DFT results

Within r2SCAN on r2SCAN+rVV10 geometries, intact adsorbed TaF5 on H-capped Si(111) with H bonded 1:1 to the top-layer Si atoms (areal coverage of 0.87 per square nanometer) is found to have an E_vac(with adsorbate) − E_vac(without adsorbate) of 0.39 eV. Within r2SCAN on r2SCAN+rVV10 geometries, intact adsorbed 1,3-dimethylimidazol-2-ylidene on hydroxylated (-111) surface of monoclinic ZrO2 with 4.5 bridging OH groups per nm² (areal coverage of 0.75 per square nanometer) (remark: a bond of the surface opens) is found to have an E_vac(with adsorbate) − E_vac(without adsorbate) of -0.87 eV. Within r2SCAN on r2SCAN+rVV10 geometries, reacted AlCl3 (split into AlCl2 (on Hf and O) and Cl (on Hf)) on bare, unpassivated (001) surface of the monoclinic polymorph of HfO2 (areal coverage of 0.95 per square nanometer) (remark: the surface is metastable, as it has a lower form; other products may be lower) is found to have an E_vac(with adsorbate) − E_vac(without adsorbate) of 1.03 eV. Reacted ZrCp(NMe2)3 (turned into C11H24N3Zr (with H from the slab, on O)) on a-Al2O3 functionalized with OH at 7.2 groups/nm² (areal coverage of 0.45 per square nanometer) was studied in r2SCAN on r2SCAN+rVV10 geometries (remark: one small patch, and a learned potential made the glass; the surface is metastable, as it has a lower form; other products may be lower), where its E_vac(with adsorbate) − E_vac(without adsorbate) equals -0.65 eV.